DFT results

low-cristobalite SiO2(101) (single-silanol coverage: 4.9 nm⁻²), gain peak (mostly the antisymmetric C-H stretch of CH3 bonded to O) in the infrared difference spectrum (after less before, reacting groups only, field normal to the surface, 20 cm-1 line width) of the step O-H* + SiPh(OMe)3 → O-SiPh(OMe)2* + MeOH, 1.6 nm² per periodic cell / r2SCAN+rVV10 (remark: such values missed their lab check in r2SCAN+rVV10; the product may have lower forms) / harmonic wavenumber: 3098 cm-1
diamond cubic Si [Fd-3m], C on Si's site next to interstitial H, charge 0, C3v symmetry, local vibrational mode: the highest of 4, mainly a stretch of C-H / RPBE at r2SCAN's lattice / harmonic wavenumber (64-site cell, one k-point): 2532 cm-1
(0001)-oriented β-Si3N4 with 6.0 NH2 and 6.0 NH surface species per nm², band of the rock of NH2 bonded to Si (one mode per cell) at the reacting site before the step N-MoCl4* + NH3 → N-MoCl3(NH2)* + HCl (earlier: MoCl5 binds at N-H and loses Cl as HCl; one surface proton had also moved), 1.5 nm² per periodic cell / r2SCAN+rVV10 (remark: such values missed their lab check in r2SCAN+rVV10; less sure, as it couples to atoms that were held) / harmonic wavenumber: 881 cm-1 / harmonic wavenumber with D in place of H: 663 cm-1
aminated monoclinic HfO2(001), with 3.8 bridging NH2 and 3.8 bridging OH per nm², band of the symmetric N-H stretch of NH2 bonded to two Hf (4 modes per cell), 1.1 nm² per periodic cell / rev-vdW-DF2 (remark: such values missed their lab check in r2SCAN+rVV10) / harmonic wavenumber (intensity-weighted mean): 3377 cm-1